| compound | case | functional | remark | Fermi level above the amorphous HfO2 VBM at which charge states +2 and +1 have equal formation energy [eV] | (+2/+1) charge transition level below the CBM of amorphous HfO2 [eV] | Fermi level above the amorphous SiO2 VBM at which charge states +2 and +1 have equal formation energy [eV] | (+2/+1) charge transition level below the CBM of amorphous SiO2 [eV] | Fermi level above the amorphous HfO2 VBM at which charge states +1 and 0 have equal formation energy [eV] | (+1/0) charge transition level below the CBM of amorphous HfO2 [eV] |
|---|---|---|---|---|---|---|---|---|---|
| N_O point defect close to the interface of amorphous HfO2 on amorphous SiO2 | 3-coordinated site (all Hf) in amorphous HfO2, 1.3 Å away from interface 1 | HSE06 hybrid DFT | one site in one model; a metastable level; includes a wider rearrangement of the stack; not converged with the cell's size; this method missed its lab check | 2.51 | 3.05 | 3.32 | 4.15 | 2.07 | 3.49 |